First-principles data

TaCr2S6 [P-31m] was studied in rev-vdW-DF2 (remark: doubtful: the cell and its end members may not have kept one structure), where its mixing enthalpy with respect to P-3m1 TaS2 and P-3m1 CrS2 equals -48.44 meV/atom.